Computed values

Cd3Hg4Te7 [Cm], Ag substituting for Hg (site 2 of 4), 1 in 8 / r2SCAN / substitution energy E$_{sub}$: 0.55 eV
LaPdIn2 [Cmcm], (001) surface, 14.9 Å film / PBEsol / density of states within about 0.2 eV of the Fermi energy: 0.611 states/eV per atom